Formula  Symmetry  Functional  Result
Ti6O  P-31m  DFT (r2SCAN)  mean Ti Bader volume 16.1 Å3; mean O Bader volume 9.7 Å3
La6AsSe5  C2/m  r2SCAN+rVV10  shortest La–As bond length 3.01 Å; shortest La–Se bond length 3.05 Å
C10H10MnN8O6  P-1  r2SCAN+rVV10  hole effective mass along a 16 m0
MnPt5Bi  P4/mmm  DFT (r2SCAN)  incompressibility 172 GPa
Pd3VTe4  P-43m  hybrid DFT (HSE06)  computed energy band gap 0.0 eV
Ag2InF5  Pnma  DFT (r2SCAN)  electron density-of-states effective mass 0.42 m0; effective DOS Nc (T = 300 K) 6.8e+18 cm^-3; energy of the next conduction band above the lowest one 1.77 eV; valence-band hole effective mass 8.4 m0; hole density-of-states effective mass 15 m0; effective density of states at the valence band edge at room temperature 1.4e+21 cm^-3
GdPd2Si  Pnma  DFT (r2SCAN)  magnetization 1.18 T; P(EF) 23 %
ordered CaMg0.5Zn1.5In2  P-4m2  DFT (r2SCAN)  volume 23 Å3/atom